Computed values

a single Cu adatom at a close-packed step, with Ta in every second site of its edge, of Cu(100) / GGA-PBEsol (remark: the same calculation in r2SCAN+rVV10 missed its lab check on barriers; the added element's arrangement is assumed) / upper-terrace surface diffusion activation energy, hop mechanism: 0.684 eV / Ed for hopping along the lower side of the step edge: 0.260 eV / Ea for step descent by hopping (initial state at the upper step edge): 0.677 eV / excess energy of the hop-down transition state over the terrace-hop transition state: -0.258 eV / step-descent barrier by exchange, from the upper step edge: 0.175 eV / additional step-edge barrier for exchange descent, taken as descent saddle energy minus terrace saddle energy: -0.760 eV